{"compound": "wurtzite-phase Al0.67Sc0.33N(0001) layer between two molybdenum (110) contacts held at the same potential", "system": "8 cation planes thick, ordered alloy with zigzag chains of the rarer cation, bcc Mo strained to fit the film, abrupt single-domain model, with 1/3 N removed for each outermost cation at its top interface, polarized toward the top interface, at the interface that the polarization points toward", "method": "r2SCAN+rVV10", "remark": "not checked against measurements", "areal density of Sc(film)–Mo(electrode) contacts [per nm²]": 18.1, "minimum distance between Sc in the film and Mo in the electrode [Å]": 2.73, "avg. contact length, film Sc to electrode Mo [Å]": 3.43}